Within GGA-PBEsol, Ta at the coincidence interface of Cu(111) with Ta-terminated trigonal Ta2N(0001) (one solute atom per 0.72 nm², matched at 13:9 surface cells, rotated by 13.9°, Ta2N strained by -1.2% and -1.2%) (remark: the same calculation in r2SCAN missed its lab check; an idealized interface, with no sites tried inside the Ta2N; the conductor would break within itself first) is found to have a ΔW_sep per solute atom (Rice-Wang), solute on the Ta2N fracture surface, negative for embrittlement of 1.08 eV.